Simulation summary

crystal, symmetry, system, lab value, theory, remark, E_form [eV/atom]
tetragonal Pd-Pt-Ni compound PdPt2Ni9, P4/mmm, -, -, PBE, -, -0.04
orthorhombic vanadium tantalum phosphide (VTa3P4), Pmm2, -, -, PBE, -, -0.90
Hf2GeSiO8, I-4, -, -, r²SCAN, -, -3.17
monoclinic mercury zinc selenide (HgZn5Se6), Pm, -, -, r²SCAN, -, -0.73
MgCd2ZnSe4, Imm2, -, -, revPBE, doubtful: it includes the strain energy of another functional's geometry, -0.77
tetragonal ordered Sn0.25Si0.25Ge0.5, P-4m2, -, -, rVV10, doubtful: it includes the strain energy of another functional's geometry, 0.09
monoclinic Sn7S2Se5, C2/m, -, -, LDA, doubtful: it includes the strain energy of another functional's geometry, -0.45
rhombohedral hafnium tungsten antimonide (Hf3W3Sb2), R32, -, -, PET-MAD-S 1.6 (machine-learned potential), -, -0.02
rhombohedral calcium magnesium sulfide (CaMgS2), R-3m, -, -, PW91, -, -1.83
NaTiSSe, Pmm2, -, -, SevenNet-0 (machine-learned potential), -, -1.12
hexagonal GST-225, -, -, "formation enthalpy = -96.16 kJ/mol (layered tetradymite-like, 298 K, silver-saturated, extrapolated from 455-505 K, EMF of galvanic cells)", PBEsol, doubtful: it includes the strain energy of another functional's geometry, -0.08
monoclinic In3As2Sb, Cm, Cm atomic arrangement with 50% mixed pairs, -, PET-OMAD-S (machine-learned potential), -, -0.14
orthorhombic Au-Zn-Sn compound AuZn2Sn2, Ccc2, -, -, PBE, -, 0.00
AuGa4, Ccce, -, -, PBE, -, -0.11
L10 NiFe, -, initialized in the P4/mmm phase, -, PBEsol, -, -0.05
trigonal ordered Sn0.25Si1.25Ge0.5C, P3m1, -, -, optB86b-vdW, -, 0.36
tetragonal vanadium tungsten oxide (VWO5), I4mm, -, -, PW91, -, -2.23
rhombohedral SbBiNAs, R3m, -, -, PBE+D3(BJ), -, 0.39
monoclinic ordered SnSe1.25S0.75, Cm, -, -, r²SCAN, -, -0.44
LiBe2SnGe, P4/nmm, -, -, PBE, -, 0.09
rhombohedral ordered PtRuGe0.5Si0.5, R3m, -, -, LDA, doubtful: it includes the strain energy of another functional's geometry, -0.31
monoclinic PdRu3Ge2Si2, Pm, -, -, PBEsol, -, -0.50
rhombohedral rubidium germanium iodide, R3m, -, -, LDA, doubtful, -1.12
trigonal B5AlN6, P31m, -, -, vdW-DF-cx, doubtful: it includes the strain energy of another functional's geometry, -1.47
orthorhombic titanium tungsten oxide (TiWO4), Cmmm, -, -, PBE, -, -2.40
trigonal ordered Mg0.5Zn0.5O, P3m1, P3m1 atomic arrangement with 17% mixed pairs, -, r2SCAN+D3(BJ), doubtful: it includes the strain energy of another functional's geometry, -2.26
Mn2HgPb, P4/mmm, -, -, PET-OMat-S (machine-learned potential), not the ground state, 0.40
hexagonal Mg-Mn-Rh compound Mg4MnRh, P6_222, -, -, PBE, -, -0.11
NbMo2, Fmmm, -, -, PET-MAD-S 1.6 (machine-learned potential), -, -0.04
tetragonal CuGaSeTe, P4/mmm, -, -, PBE, -, -0.16
monoclinic titanium niobium oxide (TiNbO4), P2_1, -, -, r²SCAN, doubtful: it includes the strain energy of another functional's geometry, -2.87
Sr2CaOsO6, Fm-3m, -, -, MACE-MPA-0 (machine-learned potential), -, -2.38